gaseous MoO2Cl2(NHMe2), name: dichloro(dimethylamine)dioxomolybdenum | ωB97M-V//ωB97X-D3(BJ) | energy change of the cation on relaxation from the neutral geometry (cation consists of weakly bound fragments) -1.94 eV | energy change on structural relaxation of the anion after vertical electron attachment -0.52 eV
AuCd3 in No. 185, crystal structure from r2SCAN | PBEsol + Boltzmann transport with a constant mean free path (remark: not checked against measurements) | transverse ordinary magnetoresistance Δρ/ρ0 (three-axis mean, B × mean free path = 100 T·nm) 10 % | transverse ordinary magnetoresistance Δρ/ρ0 (three-axis mean, B × mean free path = 1000 T·nm) 130 % | longitudinal orbital MR (three-axis average, field × mean free path = 100 T nm) 5.6 % | longitudinal orbital MR (three-axis average, field × mean free path = 1000 T nm) 46 %
wurtzite AlN co-doped with Ca (8.33% of cation sites) and Si (8.33% of cation sites), (0001) film, equibiaxial strain -3%, one SQS realization, cell contents Al40Ca4Si4N48 | r2SCAN+rVV10 (remark: this method missed its lab check) | ε∞ perpendicular to c 4.30 | electronic contribution-only relative permittivity ε∞,33, 3 ∥ c 4.56
4H-SiC, As substituting for Si next to a Si-site vacancy, 4H polytype, charge -1, spin 1, on the quasi-cubic site of Si and the quasi-cubic site of Si, about C1 symmetry, nucleus: C with 3 Si at 1.80 to 1.81 Å, 3.34 Å from the atom with the most spin | DD-PBE0 on HSE06 geometries | isotropic ¹³C hyperfine coupling constant 40.0 MHz | b(¹³C) (where A∥ = a + 2b) 10.5 MHz | net unpaired spin inside the atomic Voronoi polyhedron 0.240 electrons
monoclinic HfO2 in No. 14, Ta interstitial defect, lowest-energy structure on the migration pathway | HSE06 (remark: a rival form or path lies close; the supercell may bias an open shell's anisotropy; not checked against measurements) | minimum eigenvalue of the elastic dipole tensor P(q = +2), electron chemical potential at the VBM (positive for a defect that expands the host) 11.6 eV | middle of the three eigenvalues of the elastic dipole P, charge state q = +2, Fermi level pinned at the VBM, P > 0 for expansion 23.4 eV | P1 in the +2 charge state for EF = Ev (elastic dipole principal values ordered P1 ≥ P2 ≥ P3, positive for dilatation of the crystal) 24.6 eV
TiN in No. 225, Ta dissolved, chemical potentials bounded by the elemental phases or spontaneous vacancy formation, competing compounds not considered | r2SCAN (remark: not checked against measurements; this route is in doubt) | activation energy for interstitial diffusion at equilibrium under Ti-rich conditions, referenced to the most stable site 12.11 eV | activation energy for interstitial diffusion at equilibrium under N-rich conditions, referenced to the most stable site 14.32 eV
amorphous Ga-Zn oxide (Ga:Zn = 1:1), Ga atom (bonded to 4 O; 2.52 Å from the defect) at interstitial H (charge -1; as a hydroxyl; nearest metals Zn at 2.3 Å, Ga at 2.3 Å, Ga at 2.5 Å, Ga at 3.2 Å and Zn at 3.3 Å) | HSE06 on r2SCAN geometries (remark: such values missed their lab check; a learned potential made the glass; it may ionize in a larger cell; metals trap two of the electrons, and in HSE06 such forms are almost never as stable as charge +1; includes a lasting rearrangement of the glass) | ⁷¹Ga quadrupolar coupling constant C_Q 30.3 MHz
amorphous 1:2:1 indium-gallium-zinc oxide, Ga atom (bonded to 4 O; 3.71 Å from the defect) at interstitial H (charge -1; as a hydroxyl; nearest metals In at 2.6 Å, Ga at 2.6 Å, In at 2.6 Å, Ga at 2.9 Å and Ga at 3.3 Å) | HSE06 on r2SCAN geometries (remark: such values missed their lab check; a learned potential made the glass; metals trap two of the electrons, and in HSE06 such forms are almost never as stable as charge +1; includes a lasting rearrangement of the glass) | ⁷¹Ga quadrupolar coupling constant C_Q -17.3 MHz
amorphous InGaZnO4, metal with a share of the trapped electrons at an O vacancy holding one H (charge -1; with two electrons trapped on metals) | LAK ΔSCF on r2SCAN geometries (remark: not checked against measurements; a learned potential made the glass; some sites may ionize in a larger cell; some sites aren't minima in HSE06; some sites include a lasting rearrangement of the glass; most sites are probably less stable than at charge +1) | Ga 2p XPS BE shift variability between sites where the probed atom is Ga (1 SD, n = 25) 0.28 eV | In 3d XPS BE shift variability between sites where the probed atom is In (1 SD, n = 36) 0.33 eV
non-crystalline SiO2 carrying 4.1 OH per nm² of surface, N atom (bonded to 2 C and Hf, and to Si of the surface) of intact adsorbed Hf(NEtMe)4, adsorbate coverage of 0.69 per nm² | r2SCAN+rVV10 (remark: one small patch, and a learned potential made the glass; the surface is metastable, as it has a lower form; at best metastable, as a reacted form is lower) | shortest N–C bond length 1.49 Å | longest N–C bond 1.50 Å | bonded N–Hf distance 2.29 Å | N–Si bond length to the surface 1.86 Å | z coordinate relative to the highest non-hydrogen atom of the slab without adsorbate 0.4 Å
(0001) surface of β-Si3N4 bearing 6.0 NH2 and 6.0 NH per square nanometer, band of the scissor of NH2 bonded to Si (6 modes per cell) at the reacting site before the step N-MoF5* + N2H4 → N-MoF4(NHNH2)* + HF (earlier: MoF6 binds at N-H and loses F as HF; one surface proton had also moved), simulation cell of 1.5 nm² | PBEsol (remark: such values missed their lab check in r2SCAN+rVV10) | intensity-weighted ⟨ν̃_harm⟩ 1462 cm^-1
diamond cubic Si in Fd-3m, interstitial vanadium (V, which isn't a vacancy) | r2SCAN (remark: may be far off, from a poor partition) | QTAIM charge of the V atom with the defect in the +2 charge state 1.01 e | QTAIM charge of the V atom with the defect in the -1 charge state 0.71 e
adsorbate-free Ag(111) surface, ordered monolayer of the thiol C6H5F9S (R-SH → RS* + ½ H2, R = 1H,1H,2H,2H-perfluorohexyl), areal density 2.32 nm⁻², 1-molecule supercell | optB88-vdW on rev-vdW-DF2 geometries (remark: not checked against measurements; noisy by about 0.05 eV) | φ (uncoated substrate) 4.79 eV
amorphous 2:2:1 indium-gallium-zinc oxide, O atom (bonded to 1 In and 2 Zn; 3.23 Å from the defect) at interstitial H (charge -1; as a hydroxyl; nearest metals Zn at 2.4 Å, Zn at 2.5 Å, In at 2.8 Å, In at 2.9 Å and In at 2.9 Å) | r2SCAN (remark: not checked against measurements; a learned potential made the glass; metals trap two of the electrons, and in HSE06 such forms are almost never as stable as charge +1; includes a lasting rearrangement of the glass; without the cell's charged background, about 0.2 eV higher per unit of positive charge; with the core hole its sign may differ) | initial-state oxygen 1s core-electron binding energy minus its mean value in the film without defects -0.71 eV | initial-state contribution to the O 1s binding energy shift, referenced to the same atom with no defect present -0.09 eV
F-transfer step from adsorbed CHC(CF2)O to the Cu(111) surface, CHC(CF2)O* → CHC(CF)O* + F* | optB88-vdW//rev-vdW-DF2 (remark: the same calculation in rev-vdW-DF2 missed its lab check) | activation energy (Ea) relative to the adsorbed reactant state 0.54 eV
V_OH defect (one H inside an O vacancy) in amorphous In2O3 | HSE06 (relaxed in HSE06) (remark: a learned potential made the glass; not checked against measurements; in r2SCAN it would probably ionise first at most sites) | site-to-site standard deviation of the lowest H hopping barrier, metal-to-metal hops, q = +1 0.60 eV